| compound | symmetry | system | method | remark | result |
|---|---|---|---|---|---|
| gas-phase dissociative electron attachment e⁻ + Hf(NMe2) → Hf + NMe2⁻ | - | - | CCSD(T)//ωB97X-D3(BJ) | not checked against measurements; an atom's spin-orbit lowering may be too small | thermodynamic threshold energy at 0 K 3.51 eV |
| dissociative attachment of a free electron to an isolated MoO molecule producing Mo and O⁻ | - | - | B2GP-PLYP-D3(BJ)//ωB97X-D3(BJ) | not checked against measurements | thermodynamic threshold energy at 0 K 4.08 eV |
| 1L WSSe (S-W-Se, S side down) on 1L MoSe2 in the AbA CbC configuration | - | bottom-up stacking notation, uppercase anions, strained into a commensurate 1×1 cell | rev-vdW-DF2 | not checked against measurements | electrostatic potential difference (vacuum above minus vacuum below) 647.4 mV; interlayer shear mode frequency in the rigid-layer approximation 13.2 cm⁻¹; ω_LBM (rigid layers) 26.4 cm⁻¹ |
| clean bixbyite In2O3(111) surface | - | C atom (in C2H3O2; bonded to 3 H and C) of reacted acetic acid (split into C2H3O2 (on In) and H (on O)), adsorbed at an areal density of 0.56/nm² | r2SCAN+rVV10 | other products may be lower | d_C-H 1.09 Å; r(C-C) 1.50 Å; vertical offset Δz from the highest non-H atom of the pre-adsorption surface 2.7 Å |
| substitutional Al on the Si sublattice at the Σ5 (210)/[001] STGB in fluorite NiSi2 | - | 1 solute atom per 1.30 nm² | r2SCAN | not checked against measurements; the cut leaves faces that lie above the crystal's plain ones | Rice-Wang embrittlement energy per solute atom, signed negative for embrittlers and positive for cohesion enhancers, solute at its lowest-energy site on either fracture surface 0.38 eV; ΔW_sep (solute at its lowest-energy fracture-surface site) 0.05 J m⁻²; E_seg^FS (substitutional in bulk NiSi2 → lowest-energy site on either fracture surface, negative = bound) 0.43 eV |
| In-Ga-O in the amorphous phase (In:Ga at. ratio 2:1) | - | In atom (bonded to 6 O; 3.28 Å from the defect) at interstitial H (charge -1; as H on metal; nearest metals Ga at 1.5 Å, Ga at 2.6 Å, Ga at 2.9 Å, In at 2.9 Å and In at 3.3 Å) | HSE06 on r2SCAN geometries | such values missed their lab check, which had only other elements; a learned potential made the glass; usually not the lowest form at this charge; includes a lasting rearrangement of the glass | ¹¹⁵In quadrupolar coupling constant C_Q 123 MHz |
| Ge | Fd-3m | slip by 1/2[1-10] on (111), in the shuffle set, under 2% compressive biaxial strain in the plane | LDA on r2SCAN geometries | not checked against measurements | unstable stacking energy, atoms relaxed laterally as well as along the fault normal 1046 mJ/m² |
| gas-phase reaction Mo((CH3)3CN)2Cl2 → Mo((CH3)3CN)Cl2 + (CH3)3CN | - | - | r2SCAN+rVV10//PBE0-D3(BJ) | not checked against measurements; a species has a lower, rearranged form | 298 K enthalpy of reaction 437.3 kJ mol⁻¹ |